First-principles data

With HSE06 (relaxed in HSE06), we obtain for a single H trapped at an O vacancy in amorphous In–Sn–O with an In:Sn cation ratio of 9:1 (remark: a learned potential made the glass; not checked against measurements; in r2SCAN it would probably ionise first at most sites) a standard deviation over sites of the lowest single-hop barrier, charge +1, from H on metal to a hydroxyl of 0.25 eV and a σ of the lowest single-hop Em over sites (H transfer from metal to metal, charge +1) of 0.67 eV.